Cd₃STe₂ (I4̄m2), biaxial ε_∥ = +2%, (100) plane by GGA-PBE → c-axis lattice parameter 19.34 Å, mass per unit volume 5.233 g/cm3, mean nearest-neighbour (NN) spacing 2.743 Å, d_min(S–first shell) 2.631 Å, longest S bond length in the first coordination shell 2.662 Å, strain perpendicular to the (100) plane -1.640 %